HSE06@PBE gives a freestanding sheet of CdZnCl4 (No. 12) (2-layer stack) an electron affinity χ of 3.53 eV.